Ag$_{2}$GaMg$_{4}$Zn$_{2}$ (P$\bar{1}$) by r2SCAN meta-GGA -> ΔH$_{f}$ -0.07 eV/atom
Fe$_{2}$LiN$_{3}$Sr$_{2}$ (C2/c) by r2SCAN+SOC -> m$_{L}$(Fe) with the spin axis along [1 0 −0.69] 0.031 μB, m$_{orb}$(Fe) for M ∥ b 0.035 μB
C11H19NO6 (P-1) by r2SCAN+rVV10 -> electron effective mass 32.00 m0
Cu$_{4}$PdZn$_{15}$ (P4/mmm) by r2SCAN meta-GGA -> average QTAIM charge of Pd -0.64 e, average QTAIM charge of Cu -0.19 e, average QTAIM charge of Zn 0.09 e
Cu$_{5}$NiZn$_{2}$ (P4/mmm) by r2SCAN meta-GGA -> electronic density of states at the Fermi level N(E$_{F}$) 0.37 per eV per atom
Br$_{8}$Fe$_{2}$Sn (C2/m) by HSE06 hybrid DFT -> calculated E$_{g}$^dir 1.91 eV, calculated electronic band gap E$_{g}$ with SOC included 1.90 eV
Na4BeCl6 (Cc) by r2SCAN+rVV10 -> valence-band separation E$_{v1}$ − E$_{v2}$ 0.00 eV
Ag$_{3}$F$_{6}$Pd (Fmmm) by HSE06 hybrid DFT -> calculated E$_{g}$^dir 1.84 eV
IrO$_{6}$Pb$_{2}$Tl$_{2}$ (P$\bar{1}$) by r2SCAN meta-GGA -> nearest-neighbour bond length d(Ir–O) 1.92 angstrom, nearest-neighbour bond length d(Pb–O) 2.30 angstrom, nearest-neighbour bond length d(Tl–O) 2.40 angstrom
SrYAlS4 (P21/m) by r2SCAN shifted to the HSE06 gap -> long-wavelength limit of the optical refractive index n$_{∞}$ 2.24, high-frequency relative permittivity 5.03, index of refraction at 589 nm 2.34, long-wavelength Δn 0.060, birefringence Δn at 589 nm 0.058, Abbe number (ν$_{d}$) 18
FrGdSe$_{4}$ (P4/nbm) by r2SCAN+rVV10 -> francium electric field gradient (V$_{zz}$) -27.0 ×10²¹ V/m², (V$_{xx}$ − V$_{yy}$)/V$_{zz}$ at the Fr site 0.00, gadolinium electric field gradient (V$_{zz}$) 3.41 ×10²¹ V/m², (V$_{xx}$ − V$_{yy}$)/V$_{zz}$ at the Gd site 0.00, abs(C$_{Q}$) for Gd 105 MHz, highest nuclear quadrupole resonance frequency of gadolinium 52.3 MHz
Al$_{2}$BaSe$_{4}$ (P4/nbm) by r2SCAN+rVV10 -> average Bader volume of Ba 27.9 Å³, average Bader volume of Al 6.0 Å³, average Bader volume of Se 38.9 Å³